r2SCAN with HSE06 band edges run on Cs2Pd(N3)4 (cesium tetraazidopalladate(II)) [P2_1/c], substitutional carbon impurity at the nitrogen site, site 4e at 0.29 0.63 0.39 (remark: further charges may be stable) finished: E(-1/0) - E_VBM = 1.70 eV, E_CBM - E(-1/0) = 1.31 eV
r2SCAN run on (100) MnNi2Al3 surface [P4/mmm], terminated by half a layer of MnNi2 over 3 Al finished: m_loc of the uppermost Mn sites = 3.92 μB
r2SCAN run on Ru3Sn7 [Im-3m] finished: nearest-neighbour Ru–Sn distance = 2.75 Å
HSE06 run on erbium pyrogermanate (Er2Ge2O7), substitutional fluorine impurity at the oxygen site, site 8b at 0.03 0.08 0.87 (remark: 4f levels left out) finished: E(-1/+1) - E_VBM = 4.22 eV, E_CBM - E(-1/+1) = 1.56 eV
DD-RSH-CAM run on TiSiO4 (titanium orthosilicate) [F-43m], native silicon interstitial (remark: further charges may be stable) finished: E(+1/+2) - E_VBM = 3.30 eV, E_CBM - E(+1/+2) = 6.18 eV, E(0/+1) - E_VBM = 7.71 eV, E_CBM - E(0/+1) = 1.77 eV
r2SCAN+rVV10 with HSE06 band edges run on CuAu-I InAlAs2, arsenic on the indium site, in the growth that favours it most (remark: further charges may be stable) finished: formation energy for E_F in the middle of the band gap = 1.34 eV
r2SCAN run on (107) La3Ni4Ge4 surface [Immm], terminated by Ni over Ni and 2 Ge finished: Δz of surface Ni (positive away from the slab center) = -0.44 Å
r2SCAN with HSE06 band edges run on BaGe2O5 (barium digermanate) [Cmce], substitutional carbon impurity at the oxygen site, site 8f at 0 0.17 0.4 finished: E(+2/+4) - E_VBM = 2.15 eV, E_CBM - E(+2/+4) = 1.75 eV